With rev-vdW-DF2, we obtain for solid Al(C13H30N3S)(Me)2 (C13H30N3S has SMILES CC(C)(C)N=S(C)(=NC(C)(C)C)[N-]C(C)(C)C) (P21/c molecular crystal, primitive cell of 8 formula units, disorder represented by an ordered model) an average Al-N bond distance of 1.930 Å, an average Al-C bond distance of 1.980 Å, a shortest N···H contact between neighbouring molecules of 2.39 Å, an intermolecular d_min(H···H) of 2.01 Å and a shortest C···H contact between neighbouring molecules of 2.75 Å.